HSE12s gives a (001) film of ScZrBi (about 8 Å thick (on the ordered crystal's own axes)) a DOS within ~0.2 eV of EF of 0.553 states/eV per atom.
DFT (PBEsol) predicts that the point defect Mg_Zr (q = 0) in AgPdZrMg [F-43m, No. 216] (periodic cell with 32 atoms) has a DOS within ~0.4 eV of EF of 0.628 states/eV per atom.
DFT (PBEsol) gives LaBa4O5 [I4, No. 79] (remark: without LO-TO splitting) a top zone-centre optical mode of 352 cm⁻¹.
PET-MAD-S 1.6 (machine-learned potential) predicts that Sn2Hg2Ag3CuTe8 [C2, No. 5] has a S-wave velocity of the polycrystalline material of 1.379 km/s and a Debye temperature derived from elastic moduli of 144.1 K.
DFT (PBEsol) predicts that the point defect Ge_Si (q = 0) (site 3 of 5) in W2VGeSi5 [I4mm, No. 107] (36-atom simulation cell, with respect to the elemental phases) has a formation energy E_f of 0.76 eV.
MS-PBEl gives Ta substituting for Nb (site 1 of 2) in NbWS4 [Cm] (1 in 6) (remark: doubtful: it includes the strain energy of another functional's geometry) a ΔE_sub of 0.05 eV.
PBEsol+D3 gives AsSeCl [P3m1] a shear modulus (VRH average) of 23.73 GPa, a modulus of elasticity (Hill average) of 59.78 GPa, a second-order elastic constant C11 of 101.2 GPa, a second-order elastic constant C12 of 29.42 GPa, a second-order elastic constant C13 of 22.68 GPa and a second-order elastic constant C33 of 47.69 GPa.
Stillinger-Weber (force field) predicts that Zn3Cd3S2TeSe3 [Pm, No. 6] has a shear modulus (VRH average) of 32.19 GPa, a modulus of elasticity (Hill average) of 82.85 GPa, a maximum phonon frequency at Γ (simulation cell) of 421.5 cm⁻¹, an energy of mixing ΔE_mix (reference states: Cd3Zn3S2Se4 and Cd3Zn3S2Te4, both in space group Pm) of -11.01 meV/atom, a Poisson's ratio (Voigt–Reuss–Hill average) of 0.287 and an aggregate compressional wave velocity VP of 4.506 km/s.